Computed values

TiOF2 [C2221]; DFT (r2SCAN) (remark: signs depend on the cell's orientation); second-order NLO tensor element d14: -0.30 pm/V
Na2C2O4N8·3H2O [C2]; DFT (r2SCAN) (remark: signs depend on the cell's orientation); second-order NLO tensor element d16: 2.57 pm/V; second-order NLO tensor element d22: -2.24 pm/V; second-order NLO tensor element d14: -1.34 pm/V; second-order NLO tensor element d23: 0.11 pm/V
AlAgP2S6 [Fdd2]; DFT (r2SCAN) (remark: signs depend on the cell's orientation); second-order NLO tensor element d33: 6.26 pm/V; second-order NLO tensor element d32: 2.35 pm/V; second-order NLO tensor element d31: -1.34 pm/V
ordered Mg0.5Zn0.5Se [Pmc21]; DFT (r2SCAN) (remark: signs depend on the cell's orientation); second-order NLO tensor element d33: 8.87 pm/V; second-order NLO tensor element d32: -4.39 pm/V; second-order NLO tensor element d31: -3.88 pm/V